First-principles data

Calculations on perovskite SrTiO3 with 1 La for Sr and 1 Al for Ti in 4 formula units (lowest arrangement found, (001) film clamped to the lattice of LaNiO3, space group P2, pseudocubic axes a ≤ b, single domain at 0 K and fixed strain) with DFT (PBEsol) (remark: the same calculation in r2SCAN+rVV10 missed its lab check; for one orientation of the dopants; omits the quantum motion that keeps real SrTiO3 non-polar) yield a Tr(ε<sub>static</sub>)/3 of 90.6, an out-of-plane static κ of 84.9, an a-axis static dielectric constant of 66.8, an ε<sub>b</sub>(0) of 120 and an ε<sub>c</sub>(0) of 84.9.
Calculations on AlMo<sub>3</sub> [Pm-3n] (0.2 at.% Al-rich) with PBEsol + dilute-defect thermodynamics (remark: the same calculation in r2SCAN missed its lab check on diffusion in compounds) yield an apparent activation energy for diffusion by the Al vacancy mechanism at 300 °C, including vacancy formation and migration of 8.24 eV, an apparent activation energy for diffusion by the Mo vacancy mechanism at 300 °C, including vacancy formation and migration of 4.46 eV, an Arrhenius activation energy of Al antisite-vacancy pair diffusion at 300 °C, including defect formation and migration of 5.52 eV, an Arrhenius activation energy of Mo antisite-vacancy pair diffusion at 300 °C, including defect formation and migration of 10.59 eV, an apparent activation energy for interstitial-mediated diffusion at 300 °C, Al interstitial, formation plus migration of 6.25 eV and an apparent activation energy for interstitial-mediated diffusion at 300 °C, Mo interstitial, formation plus migration of 8.28 eV.